## rhombohedral In2Al3N5 [No. 160]
GW (G₀W₀@r2SCAN) results
calculated E_g (direct): 2.064 eV

## SnGe3SeTe3 [Pm], -0.5% biaxial strain in the (001) plane
r2SCAN+rVV10+SOC results
calculated E_g (direct): 0.553 eV

## CsYSe2 [R3m], on the lattice of CsScSe2
N12 results
calculated E_g (direct): 2.115 eV

## tetragonal SnGeSe4 [No. 112]
PBEsol0 results
calculated E_g (direct): 1.765 eV